Computed values

HfTi$_{4}$C$_{5}$ in I4/mmm, tetragonal was studied in PBEsol, where its formation energy per atom equals -0.9 eV per atom. Within HSE06, PdAuAg$_{4}$(100) in C2/m, monoclinic (4.3 Å thin film) (remark: doubtful: it includes the strain energy of another functional's geometry) is found to have a γ$_{surf}$ of 0.9 J/m2. Hf replacing Ti (Hf$_{\mathrm{Ti}}$) (site 1 of 2) in Ti$_{4}$SnC$_{2}$Se in P$\bar{6}$m2, hexagonal (substituted fraction x = 1/16) was studied in HSE06 (remark: doubtful: it includes the strain energy of another functional's geometry), where its substitution energy equals 0.2 eV. A neutral N-site vacancy (V$_{\mathrm{N}}$) (next to 2 Ni) in Ca$_{2}$CoNiN$_{2}$ in Pmmm, orthorhombic (24 atoms per supercell, pure elements as reference) was studied in MACE-MPA-0 (machine-learned potential), where its ΔE$_{f}$ equals 2.9 eV. Within r2SCAN, a (100)-cut slab of CaMgGa$_{2}$Al (roughly 11 Å in thickness, outermost Al sites occupied by Sn) is found to have a work function φ of 4.0 eV. AuGaTe$_{2}$ in I$\bar{4}$2d, tetragonal was studied in HSE06, where its computed bandgap equals 0.2 eV. Within r2SCAN, a neutral Ni-site vacancy (V$_{\mathrm{Ni}}$) (site 4 of 7) in CoPdNi$_{10}$ in Imm2, orthorhombic (36-atom simulation cell) is found to have an average outward displacement of the defect's nearest neighbors of -0.034 Å and a largest displacement magnitude among host-lattice atoms of 0.056 Å. Within LDA, Pb replacing Tl (Pb$_{\mathrm{Tl}}$) in Tl$_{2}$ZrBr$_{6}$ in R$\bar{3}$, rhombohedral (substituted fraction x = 1/8) (remark: doubtful: it includes the strain energy of another functional's geometry) is found to have a substitution energy of 1.1 eV. A 2D sheet of TaW$_{2}$S$_{3}$Se$_{3}$ in Cm, monoclinic (N = 2 layers) was studied in r2SCAN+D3(BJ), where its average nearest-neighbour interatomic distance equals 2.454 Å, its vertical distance between the top and bottom atoms equals 9.461 Å and its average interlayer spacing equals 6.231 Å. Within r2SCAN, the (10-10) surface of SrNiCu2Ga4 in R-3m (3.6 Å film) is found to have a computed bandgap of 0.0 eV. LaZnNiGe$_{2}$ in I$\bar{4}$m2, tetragonal was studied in PET-OMat-S (machine-learned potential) (remark: without LO-TO splitting), where its top zone-centre optical mode equals 230 cm-1. Within PBEsol, a neutral Cu vacancy in V6RhCu in Pm-3 (32-atom cell) is found to have an electronic DOS in a window of about ±0.4 eV centered on the Fermi energy of 1.100 states/eV per atom. Ta$_{5}$W$_{2}$(0001) in R$\bar{3}$m, rhombohedral (6.5 Å thin film) was studied in BEEF-vdW, where its electronic DOS in a window of about ±0.2 eV centered on the Fermi energy equals 1.429 states/eV per atom. Within r2SCAN+rVV10, a neutral As-site vacancy (v$_{\mathrm{As}}$) in VPd$_{5}$As in P4/mmm, tetragonal (28-atom simulation cell) is found to have an electronic DOS in a window of about ±0.4 eV centered on the Fermi energy of 0.495 states/eV per atom, an electron spin polarization in an energy window around E$_{F}$ of 47.40 %, a net spin magnetisation per cell of 6.272 Bohr magnetons and a maximum atom-resolved spin moment of 1.735 Bohr magnetons. BaSrSnO$_{4}$ in Cmcm, orthorhombic was studied in r2SCAN, where its effective mass of electrons equals 0.38 m_0. Within HISS, Zn$_{2}$Al$_{7}$(10$\bar{1}$0) in P$\bar{3}$1m, trigonal (4.2 Å thin film) is found to have an electronic DOS in a window of about ±0.2 eV centered on the Fermi energy of 0.359 states/eV per atom. TiCu$_{5}$Ag$_{3}$ in Imm2, orthorhombic was studied in PBEsol, where its electronic DOS in a window of about ±0.4 eV centered on the Fermi energy equals 0.671 states/eV per atom. Within LDA, Fe replacing Mo (Fe$_{\mathrm{Mo}}$) (next to 4 Mo and 4 W) in WMo$_{3}$ in Fm$\bar{3}$m, cubic (doped with 8.33% iron) (remark: doubtful: the moment doesn't fit the electron count, so bands are partly filled on this k-mesh) is found to have a net spin magnetisation per cell of 2.646 Bohr magnetons and a maximum atom-resolved spin moment of 2.053 Bohr magnetons. Sc$_{4}$AgZn$_{5}$(110) in P4/mmm, tetragonal (4.6 Å thin film) was studied in HSE06, where its electronic DOS in a window of about ±0.2 eV centered on the Fermi energy equals 0.721 states/eV per atom. Hf5CoZn4 in P4/mmm was studied in PBEsol, where its formation energy per atom equals -0.2 eV per atom. IrAsTe(010) in P2$_{1}$/c, monoclinic (12.3 Å thin film) was studied in r2SCAN, where its ionisation energy equals 4.9 eV. NaLi$_{2}$Lu$_{3}$Rh$_{3}$Sb$_{3}$ in Imm2, orthorhombic was studied in TASK, where its effective mass of electrons equals 0.30 m_0. Within Stillinger-Weber (force field), Cd$_{3}$ZnSTeSe$_{2}$ in Amm2, orthorhombic is found to have a Hill-averaged shear modulus G$_{H}$ of 29.30 GPa, a Hill-averaged Young's modulus of 75.16 GPa, a largest normal-mode wavenumber at the simulation cell's Brillouin-zone center of 390.7 cm-1, a Cd$_{3}$ZnSTe$_{3}$–Cd$_{3}$ZnSSe$_{3}$ mixing energy (Amm2 endmembers as reference) of 32.34 meV/atom, a Poisson's ratio (Voigt–Reuss–Hill average) of 0.283 and a longitudinal wave velocity of the polycrystalline aggregate of 4.177 km/s. Within HSE06, Se replacing Sb (Se$_{\mathrm{Sb}}$) in B$_{2}$PSb in R3m, rhombohedral (substituted fraction x = 1/7) is found to have a computed largest spacing between adjacent energy levels near the Fermi level of 0.871 eV and a computed energy of the lowest unoccupied state relative to the highest occupied state of 0.000 eV. Within PBEsol, BaZrNb2O8 in P-3m1 (remark: without LO-TO splitting) is found to have a top zone-centre optical mode of 936 cm-1. The (100) surface of stannite Cu2HgGeS4 in I-42m (13.6 Å film) was studied in HSE06 (remark: doubtful), where its work function φ equals 6.3 eV. Within HSE06, PdNi$_{2}$ in P$\bar{3}$m1, trigonal is found to have an electronic DOS in a window of about ±0.2 eV centered on the Fermi energy of 0.310 states/eV per atom, an electron spin polarization in an energy window around E$_{F}$ of -27.90 % and a maximum atom-resolved spin moment of 1.213 Bohr magnetons. Within LAK, Zr$_{2}$HfPdSi$_{4}$ in Pm, monoclinic is found to have an electronic DOS in a window of about ±0.4 eV centered on the Fermi energy of 0.461 states/eV per atom. Within vdW-DF-cx, HfTiV$_{2}$Se$_{8}$ in C2/m, monoclinic is found to have an electronic DOS in a window of about ±0.4 eV centered on the Fermi energy of 0.543 states/eV per atom, an electron spin polarization in an energy window around E$_{F}$ of 62.80 % and a maximum atom-resolved spin moment of 1.295 Bohr magnetons. A neutral Sc-site vacancy (V$_{\mathrm{Sc}}$) in Sc$_{2}$CoAl$_{3}$ in P6$_{3}$/mmc, hexagonal (36 atoms per supercell, pure elements as reference) was studied in PBEsol, where its ΔE$_{f}$ equals 2.7 eV. Within r2SCAN, Fe$_{5}$IrCo$_{8}$ in Amm2, orthorhombic is found to have a crystallographic density D$_{x}$ of 9.724 g/cm^3, an average nearest-neighbour interatomic distance of 2.465 Å, an a of 3.572 Å, a b-axis length of 3.574 Å, a lattice parameter c of 25.23 Å and a mean Ir–neighbor distance (12 nearest neighbors) of 2.610 Å. P replacing Sb (P$_{\mathrm{Sb}}$) (site 3 of 4) in Ga$_{2}$AsSb in P1, triclinic (substituted fraction x = 1/8) was studied in HSE06, where its computed largest spacing between adjacent energy levels near the Fermi level equals 0.832 eV and its computed energy of the lowest unoccupied state relative to the highest occupied state equals 0.832 eV. When undoped GaAs0.5Sb0.5 (alloy, F-43m) is measured, the band gap is 0.81 eV.